Computed values

At the HSE06 hybrid DFT level, Ag_Pd in Zr2PtPdAl2 [P-6m2] (on 1 of 6 sublattice sites) (remark: doubtful) shows a substitution energy of 1.54 eV.
According to DFT-LDA, Cl_B in AlB2-type scandium diboride (on 1 of 16 sublattice sites) (remark: doubtful: it includes the strain energy of another functional's geometry) has a substitution energy of 2.32 eV.
At the GGA-PBEsol level, Ni_Cu in IrCuIn4 [Fmmm] (on 1 of 4 sublattice sites) shows a substitution energy of -0.34 eV.
According to GGA-PBEsol, Ca_Mg (site 1 of 2) in Mg3CrPt12 [P4/mmm] (on 1 of 6 sublattice sites) has a substitution energy of 0.23 eV.
At the rMS-RPBEl level, Ge_In (next to 2 As and 2 P) in In5GaP4As2 [P-4m2] (on 1 of 10 sublattice sites) (remark: doubtful: it includes the strain energy of another functional's geometry) shows a substitution energy of 1.13 eV.
According to DFT-LDA, Cs_Ba in BaIrGe [P2_13] (on 1 of 8 sublattice sites) (remark: doubtful: it includes the strain energy of another functional's geometry) has a substitution energy of 1.96 eV.
At the HSE06 hybrid DFT level, Ni substituting for Pt (6-fold site) in Pt3Se4 [I41/amd] (1 in 12) shows a substitution energy of 0.30 eV.
At the PET-MAD-S 1.6 (machine-learned potential) level, S_P in YFe2GeP [I4mm] (on 1 of 5 sublattice sites) shows a substitution energy of 0.32 eV.
According to DFT-LDA, Ge substituting for Ga (next to 1 Ga, 1 S and 2 Te) in a sheet of Ga2TeS (1 in 16) (remark: doubtful) has a substitution energy of 1.33 eV.
At the DFT-LDA level, a vanadium atom occupying a Mn lattice site in MnFeCo3Ni3 [Pmmm] (on 1 of 4 sublattice sites) (remark: doubtful: it includes the strain energy of another functional's geometry) shows a substitution energy of -1.66 eV.
At the WC level, Ag_Cd in Pb3CdS2Te2 [Pm] (on 1 of 4 sublattice sites) (remark: doubtful: it includes the strain energy of another functional's geometry) shows a substitution energy of 0.94 eV.
At the r2SCAN meta-GGA level, Ge_Sb (site 2 of 4) in GaAl2PSb2 [P1] (on 1 of 8 sublattice sites) shows a substitution energy of 0.78 eV.
According to SevenNet-0 (machine-learned potential), F_O in Zr3C2O [C2/m] (on 1 of 6 sublattice sites) has a substitution energy of 1.09 eV.
At the r2SCAN+rVV10 level, Pb substituting for Sn in Ta2SnO6 [C2/c] (1 in 4) shows a substitution energy of -0.24 eV.
At the HSE06+D3(BJ) level, Se_I (site 3 of 3) in LuSbI6 [C2] (on 1 of 24 sublattice sites) shows a substitution energy of 1.92 eV.
According to rVV10, Ni substituting for Hf in 1T-HfTe2 [P-3m1] (1 in 9) has a substitution energy of 2.80 eV.
According to r2SCAN+SOC, Ga_Al in MgAu8Al2 [P-1] (on 1 of 6 sublattice sites) (remark: doubtful: it includes the strain energy of another functional's geometry) has a substitution energy of 0.71 eV.
According to HSE06 hybrid DFT, Cl_Se (next to 6 La) in La4YSe5 [I4/mmm] (on 1 of 25 sublattice sites) has a substitution energy of 1.04 eV.
According to r2SCAN meta-GGA, Te substituting for Ca in Ca2CuO3 [Immm] (1 in 10) (remark: doubtful: two programs disagree under PBEsol) has a substitution energy of 6.48 eV.
According to r2SCAN meta-GGA, Cu_Mg in MgAuAg3 [C2/c] (on 1 of 6 sublattice sites) has a substitution energy of 1.19 eV.
At the r2SCAN+rVV10 level, Pb_Hf (site 2 of 2) in Hf3Ti2N5 [I4/mmm] (on 1 of 15 sublattice sites) (remark: doubtful: it includes the strain energy of another functional's geometry) shows a substitution energy of 8.01 eV.
At the GGA-PBEsol level, P_N (site 1 of 2) in CoSb2-type iridium pernitride (on 1 of 32 sublattice sites) (remark: doubtful: the cell isn't fully relaxed) shows a substitution energy of -0.15 eV.
At the SevenNet-0 (machine-learned potential) level, Cr_W in hexagonal tungsten disilicide (on 1 of 9 sublattice sites) shows a substitution energy of -0.04 eV.
According to r2SCAN meta-GGA, Hg substituting for Cu in Cu2SnTe3 [Imm2] (1 in 10) has a substitution energy of 0.45 eV.